DFT (PBEsol) gives Ni2In3 (P-3m1) (-0.8% [11-20] uniaxial strain) an electronic density of states near the Fermi level (within about 0.2 eV) of 0.330 states/eV per atom, a strain-induced change in total energy of 0.379 meV per atom and a uniaxial stress σ (positive in tension) of -0.974 GPa. rVV10 predicts that Zr3SSe3Te2 (P3m1) has an electronic density of states near the Fermi level (within about 0.2 eV) of 0.256 states/eV per atom, a polycrystalline shear modulus in the Voigt-Reuss-Hill approximation of 19.47 GPa, an E_Hill of 48.77 GPa, a second-order elastic constant C11 of 88.24 GPa, a second-order elastic constant C12 of 20.63 GPa and a second-order elastic constant C13 of 14.03 GPa. TM predicts that TaAl (P213) (cell parameters taken from TaSn) has an electronic density of states near the Fermi level (within about 0.2 eV) of 0.904 states/eV per atom. HSE06 hybrid DFT gives NbPd4 (I4/m) an electronic density of states near the Fermi level (within about 0.2 eV) of 0.523 states/eV per atom, a polycrystalline shear modulus in the Voigt-Reuss-Hill approximation of 68.65 GPa, an E_Hill of 185.0 GPa, a second-order elastic constant C11 of 271.9 GPa, a second-order elastic constant C12 of 143.7 GPa and a second-order elastic constant C13 of 182.1 GPa. r2SCAN+rVV10 predicts that PtTe (R-3m) (+2.4% [1-100] uniaxial strain) has an electronic density of states near the Fermi level (within about 0.2 eV) of 0.445 states/eV per atom and an average band velocity magnitude at E_F of 8.256 10⁵ m/s. DFT (PBEsol) predicts that WTi2ZrC4 (R3m) has an electronic density of states near the Fermi level (within about 0.2 eV) of 0.268 states/eV per atom, a polycrystalline shear modulus in the Voigt-Reuss-Hill approximation of 201.6 GPa, an E_Hill of 489.8 GPa, a second-order elastic constant C11 of 550.4 GPa, a second-order elastic constant C12 of 136.6 GPa and a second-order elastic constant C13 of 171.1 GPa. BEEF-vdW predicts that VPSe (Immm) (on the lattice of NbPSe) has an electronic density of states near the Fermi level (within about 0.2 eV) of 0.932 states/eV per atom, a spin polarization near the Fermi level of 22.44 % and a maximum local spin moment of 0.262 Bohr magnetons. DFT-LDA gives NbCr3 (Immm) an electronic density of states near the Fermi level (within about 0.2 eV) of 0.635 states/eV per atom and an average band velocity magnitude at E_F of 4.994 10⁵ m/s. SOGGA gives WZrO4 (Imm2) an electronic density of states near the Fermi level (within about 0.2 eV) of 0.641 states/eV per atom. r2SCAN meta-GGA gives Ti3Co2Ag3 (P-62m) (cell parameters taken from Ti3Co2Cu3) an electronic density of states near the Fermi level (within about 0.2 eV) of 0.565 states/eV per atom. DFT (PBEsol) predicts that YZn3Co2 (Cmmm) has an electronic density of states near the Fermi level (within about 0.2 eV) of 0.762 states/eV per atom, a spin polarization near the Fermi level of -30.08 % and a maximum local spin moment of 0.977 Bohr magnetons. Experiment gives MnCu2Al (Fm-3m) an ordered moment of 4 μB (Heusler, for Mn). TPSS predicts that MnCu2Al Heusler alloy has an electronic density of states near the Fermi level (within about 0.2 eV) of 0.328 states/eV per atom, an average band velocity magnitude at E_F of 7.650 10⁵ m/s, a spin polarization near the Fermi level of -0.93 % and a maximum local spin moment of 3.449 Bohr magnetons. rev-vdW-DF2 predicts that RuRh2Pt (I-4m2) (+1.5% [001] uniaxial strain) has an electronic density of states near the Fermi level (within about 0.2 eV) of 1.231 states/eV per atom, an average band velocity magnitude at E_F of 4.388 10⁵ m/s, a strain-induced change in total energy of 3.135 meV per atom and a uniaxial stress σ (positive in tension) of 4.770 GPa. r2SCAN meta-GGA gives Hf2ZrNbN4 (P3m1) an electronic density of states near the Fermi level (within about 0.2 eV) of 0.342 states/eV per atom. AM05 gives SrAl2Zn2Ga2 (R-3m) (on the lattice of SrMg2Zn2Ga2) an electronic density of states near the Fermi level (within about 0.2 eV) of 0.325 states/eV per atom. mBEEF predicts that ordered Sn0.5Ge0.5 (P63mc) (-0.5% [0001] uniaxial strain) has an electronic density of states near the Fermi level (within about 0.2 eV) of 0.029 states/eV per atom. HSE06 hybrid DFT predicts that CaMgPd2Al2 (P-3m1) has an electronic density of states near the Fermi level (within about 0.2 eV) of 0.338 states/eV per atom. HSE06 hybrid DFT predicts that trigonal BaSi2 (P-3m1) (+2.4% uniaxial strain along [0001]) has an electronic density of states near the Fermi level (within about 0.2 eV) of 0.184 states/eV per atom, an average band velocity magnitude at E_F of 6.044 10⁵ m/s, a strain-induced change in total energy of 3.483 meV per atom and a uniaxial stress σ (positive in tension) of 1.863 GPa. AM05 gives Heusler YPd2Sn (at a pressure of 10 GPa) an electronic density of states near the Fermi level (within about 0.2 eV) of 0.495 states/eV per atom and an average band velocity magnitude at E_F of 4.963 10⁵ m/s. MS1 predicts that WAg (P4/nmm) has an electronic density of states near the Fermi level (within about 0.2 eV) of 0.393 states/eV per atom. LDA+SOC predicts that tetragonal YC2 (I4/mmm) (+1% [110] uniaxial strain) has an electronic density of states near the Fermi level (within about 0.2 eV) of 0.265 states/eV per atom and an average band velocity magnitude at E_F of 9.090 10⁵ m/s. HSE06 hybrid DFT predicts that ordered Hf0.5Zr0.5Mn2 (F-43m) has an electronic density of states near the Fermi level (within about 0.2 eV) of 0.668 states/eV per atom, a spin polarization near the Fermi level of -39.66 % and a maximum local spin moment of 3.816 Bohr magnetons. DFT (PBEsol) predicts that PbGe2 (Imm2) (cell parameters taken from SnGe2) has an electronic density of states near the Fermi level (within about 0.2 eV) of 0.118 states/eV per atom. mBEEF predicts that Mg2MoPt3 (P4/mmm) has an electronic density of states near the Fermi level (within about 0.2 eV) of 0.392 states/eV per atom. DFT (PBEsol) gives InLaYAl (F-43m) an electronic density of states near the Fermi level (within about 0.2 eV) of 0.468 states/eV per atom and an average band velocity magnitude at E_F of 4.356 10⁵ m/s. DFT-LDA predicts that Ba2RuZnO6 (Fm-3m) (+2% [111] uniaxial strain) (remark: not the ground state) has an electronic density of states near the Fermi level (within about 0.2 eV) of 0.596 states/eV per atom, a spin polarization near the Fermi level of 65.69 % and a maximum local spin moment of 1.070 Bohr magnetons. vdW-DF3-opt2 predicts that La2InGa3Al4 (Amm2) (ε = +1.6% along [001], all other strain components zero) has an electronic density of states near the Fermi level (within about 0.2 eV) of 0.498 states/eV per atom. DFT-LDA gives anti-CdI2-type Ta2C (-0.8% equibiaxial strain in (11-20)) an electronic density of states near the Fermi level (within about 0.2 eV) of 0.249 states/eV per atom, a strain-induced change in total energy of 3.211 meV per atom and an avg. in-plane stress (+ = tension) of -4.728 GPa. HSE06 hybrid DFT predicts that CuAl (P2/m) has an electronic density of states near the Fermi level (within about 0.2 eV) of 0.239 states/eV per atom. r2SCAN meta-GGA predicts that HfTiMnNi (P4mm) has an electronic density of states near the Fermi level (within about 0.2 eV) of 0.653 states/eV per atom and an average band velocity magnitude at E_F of 3.484 10⁵ m/s. DFT (PBEsol) gives Ta3Pt4Cu (Pmmm) (cell parameters taken from Ta3Ru4Cu) an electronic density of states near the Fermi level (within about 0.2 eV) of 0.676 states/eV per atom. WC predicts that NbCd3 (Pm-3m) has an electronic density of states near the Fermi level (within about 0.2 eV) of 0.442 states/eV per atom and an average band velocity magnitude at E_F of 4.615 10⁵ m/s.